First-principles data

When the reaction O-H* + Ru(dmbd)(CO)3 → O-Ru(CO)3(dmbd·H)* (Ru(dmbd)(CO)3 = tricarbonyl(2,3-dimethylbutadiene)ruthenium) at a full inhibitor layer of (dimethylamino)trimethylsilane (bound by SiMe3(NMe2) + H* → SiC3H9* + C2H7N; 2.8 per nm²) on amorphous SiO2 with 4.1 OH per nm² (1.45 nm² cell) is calculated with r²SCAN+rVV10 (remark: one patch of a glass that a learned potential made; the slab has a lower form), the TS bond length of the reacting H–C pair is 1.46 Å, the TS bond length of the reacting Ru–O pair is 2.21 Å, the TS bond length of the reacting O–H pair is 1.26 Å and the TS bond length of the reacting Ru–C pair is 2.29 Å.